DFT results

We ran r²SCAN on interstitial fluorine (F_{i}) diffusion in hexagonal Ta2AlC (P63/mmc) (highest saddle point for diffusion in the (001) plane, F coordinated by 2 Al and 1 Ta) and found that its nearest F–Al separation is 1.91 angstrom, its nearest F–Ta separation is 2.20 angstrom, its distance between the F atom and the closest Al site of the perfect lattice is 1.66 angstrom and its site-to-site distance d for the F jump is 2.00 angstrom.